{"formula": "Sc2PdRh", "sg": "P4/mmm, tetragonal", "xc": "hybrid DFT (HSE06)", "heat of formation [eV per atom]": -1.15}
{"formula": "Ag5Sn", "sg": "C2, monoclinic", "xc": "PET-MAD-S 1.6 (machine-learned potential)", "heat of formation [eV per atom]": 0.01}
{"formula": "SrCaAuSb", "sg": "F-43m, cubic", "xc": "DFT (r2SCAN)", "heat of formation [eV per atom]": -1.03}
{"formula": "Zn2SnGeN4", "sg": "Pc, monoclinic", "xc": "DFT-PBEsol", "heat of formation [eV per atom]": -0.18}